## Ge1 Ni1 Zr1 (space group P63mc, hexagonal)
PBEsol results
remark: without LO-TO splitting
highest optical phonon frequency at Γ: 263 cm⁻¹

## Hf4 Mg3 Zr2 (space group P-1, triclinic)
PBEsol results
lowest zone-center optical phonon frequency (negative if imaginary): 78.93 cm⁻¹

## GdScO2 (space group R-3m), at 12 GPa
r2SCAN results
cell volume per atom: 16 Å³/atom

## Mn3 Pb1 (space group Cmcm, orthorhombic)
LDA results
net magnetic moment μ: 1.1 Bohr magnetons per atom

## BaCrF6 (space group R-3m)
LDA results
calculated E_gap: 0.0 eV

## Br1 O1 Sc1 (space group Imma, orthorhombic)
HSE06+D3(BJ) results
remark: without LO-TO splitting
highest optical phonon frequency at Γ: 602 cm⁻¹

## Al2 N3 P1 Sb2 (space group P3m1, trigonal)
LDA results
mean density of states in a window of roughly ±0.2 eV centred on EF: 0.334 states/eV per atom

## Au2 Hf1 Rb2 S4 (space group C222, orthorhombic)
HSE06 results
calculated E_gap: 1.8 eV